First-principles data

PBEsol ΔSCF on r2SCAN+rVV10 geometries predicts that an Al atom (bonded to N, and to 3 Rh of the surface) of intact adsorbed AlH3(NMe3) on bare Rh(111) (coverage 1.01 per nm²) (remark: its lab check passed, but had no case like this; partly dissociated, with a bond stretched by over 18%; its calibration, in a metal, may not carry over) has a core-level Al 2p3/2 binding energy (from the Fermi level, calibrated to one measured line) of 73.23 eV.
PBEsol ΔSCF on r2SCAN+rVV10 geometries gives a surface Al atom (bonded to 4 O; 1.9 Å below the adsorbate-free surface's top heavy atom) beside the adsorbed product of the step SiCl3* → SiCl2* + Cl* (earlier: Si2Cl6 dissociates at its bond to SiCl3; SiCl3 = trichlorosilyl) on clean α-Al2O3(0001) slab (0.73 nm⁻² coverage) (remark: its lab check passed, but had no case like this; its calibration, in a metal, may not carry over; the product may have lower forms) a core-level Al 2p3/2 binding energy (from the vacuum level of the adsorbate-free surface, calibrated to one measured line) of 79.57 eV.
PBEsol ΔSCF on r2SCAN+rVV10 geometries gives a surface Al atom (bonded to 3 N and F; 1.8 Å below the adsorbate-free surface's top heavy atom; one of 2 alike) beside intact adsorbed H2S on AlN(0001) surface with three F atoms per four surface Al atoms (1.00 nm⁻² coverage) (remark: its lab check passed, but had no case like this; the slab has an unscreened polarization field; the slab's own field lowers the top's lines by roughly 0.55 eV against the substrate's; its calibration, in a metal, may not carry over; a bond of the surface opens) a core-level Al 2p3/2 binding energy (from the vacuum level of the adsorbate-free surface, calibrated to one measured line) of 80.73 eV.
PBEsol ΔSCF on r2SCAN+rVV10 geometries gives an Al atom (bonded to 3 Cl, and to O of the surface) of intact adsorbed AlCl3 on clean m-HfO2(-111) (0.76 nm⁻² coverage) (remark: its lab check passed, but had no case like this; its calibration, in a metal, may not carry over) a core-level Al 2p3/2 binding energy (from the vacuum level of the adsorbate-free surface, calibrated to one measured line) of 79.70 eV.
r2SCAN ΔSCF on r2SCAN+rVV10 geometries predicts that an Al atom (in C2H6Al; bonded to 2 C, and to 2 As of the surface) of the adsorbed product of the step AlMe3 → AlMe2* + Me* on InAs(110) (clean surface) (0.64 nm⁻² coverage) (remark: its lab check passed, but had no case like this; its calibration, in a metal, may not carry over; the product may have lower forms) has a core-level Al 2p3/2 binding energy (from the vacuum level of the adsorbate-free surface, calibrated to one measured line) of 77.87 eV.
RPBE ΔSCF on r2SCAN+rVV10 geometries predicts that a surface Al atom (bonded to 9 Al, and to W of the adsorbate; 0.1 Å below the adsorbate-free surface's top heavy atom) beside intact adsorbed WCl5 on bare Al(111) slab (0.91 nm⁻² coverage) (remark: its lab check passed, but had no case like this; may be in another magnetic state) has a core-level Al 2p3/2 binding energy (from the Fermi level, calibrated to one measured line) of 72.16 eV and a core-level Al 2p3/2 binding-energy shift (relative to the substrate's own line) of -0.48 eV.